First-principles data

Q: What does DFT (r2SCAN) give for the (001) surface plane of orthorhombic Cr3V (Cmcm, #63) (4.0 Å thick film)?
A: The computed band gap is 0.00 eV.

Q: What does hybrid DFT (HSE06) give for triclinic Ge2S3SiSnTe5 (P1, #1)?
A: The computed band gap is 1.18 eV.

Task: estimate the hybrid DFT (HSE06) result for the (100) surface of SrCuGaN (P4/nmm) (15.0 Å film).
Answer: computed band gap 0.00 eV

Task: estimate the hybrid DFT (HSE06) result for a (101) thin film of Si2Ti2W (ca. 11 Å thick, in the ordered crystal's own setting).
Answer: computed band gap 0.00 eV

Q: What does hybrid DFT (HSE06) give for SnPb4HgSe6 (C2)?
A: The computed band gap is 0.45 eV.

Q: What does HSE12 give for the (100) surface plane of orthorhombic BeTe3Zn2 (Imm2, #44) (4.2 Å thick film)?
A: The computed band gap is 3.61 eV.

Q: What does DFT (PBEsol) give for the (10-10) surface of Sc4RhPd2Au (R-3m) (4.0 Å film)?
A: The computed band gap is 0.00 eV.

Task: estimate the DFT (PBEsol) result for the (100) surface plane of orthorhombic BBaF5 (Pmn21, #31) (7.4 Å thick film).
Answer: computed band gap 6.34 eV